Computed values

compound, symmetry, case, method, remark, specific surface energy [J/m2]
cubic perovskite BaNbO3, "Pm-3m, No. 221", (100) surface, r2SCAN meta-GGA, -, 1.3
monoclinic PbSiTe2, "Pm, No. 6", (010) surface, r2SCAN+rVV10, -, 0.3
orthorhombic BeRh2O4, "Pnma, No. 62", (201) surface, r2SCAN+U, may be polar, 2.1
monoclinic CuMg2InSe4, "Cm, No. 8", (001) surface, r2SCAN meta-GGA, -, 0.4
monoclinic PdSnAs, "P2_1/c, No. 14", (010) surface, r2SCAN meta-GGA, -, 0.9
monoclinic Ti3Ta2C4, "C2/m, No. 12", (31-2) surface, r2SCAN meta-GGA, -, 2.0
monoclinic Ca4CoNi2C5, "C2/m, No. 12", (001) surface, r2SCAN+rVV10, -, 1.1
orthorhombic ordered Mg0.75Zn0.25O, "Pmn2_1, No. 31", (110) surface, r2SCAN meta-GGA, -, 1.4
BaGe6N8, Imm2, (010) surface, r2SCAN meta-GGA, -, 1.7
orthorhombic Ag3Au2Sn, "Fddd, No. 70", (012) surface, r2SCAN meta-GGA, -, 0.8
rhombohedral Li3ScIn4, "R-3m, No. 166", (12-38) surface, r2SCAN meta-GGA, -, 0.8
trigonal Ba3P6O6N8, "P-3, No. 147", (10-10) surface, r2SCAN meta-GGA, -, 0.8
W3Al8, C2/m, (10-1) surface, r2SCAN meta-GGA, -, 2.0
rhombohedral Sb3SiSe6, "R3, No. 146", (010) surface, r2SCAN meta-GGA, perhaps lowered by a distortion, 0.1
monoclinic FeZrSbO6, "P2_1/c, No. 14", (031) surface, r2SCAN meta-GGA, -, 1.4
hexagonal NaRh6As4, "P-6m2, No. 187", (20-21) surface, r2SCAN meta-GGA, -, 1.3
orthorhombic Li5PSe4Cl2, "Amm2, No. 38", (102) surface, r2SCAN+rVV10, -, 0.4
monoclinic Ta4BS5, "C2/m, No. 12", (100) surface, r2SCAN meta-GGA, -, 0.3
Ti3AlC2 MAX phase, -, (20-21) surface, r2SCAN meta-GGA, -, 2.3
tetragonal NdGaSb2, "I-42d, No. 122", (112) surface, r2SCAN+rVV10, -, 0.9
monoclinic SrSc2F8, "C2/m, No. 12", (001) surface, r2SCAN meta-GGA, -, 0.6
triclinic Hf3SnO8, "P1, No. 1", (111) surface, r2SCAN+rVV10, -, 1.7
rhombohedral LaGdO2, "R-3m, No. 166", (10-17) surface, r2SCAN meta-GGA, -, 1.1
monoclinic ZnSnSbP, "Cc, No. 9", (10-1) surface, r2SCAN meta-GGA, -, 0.6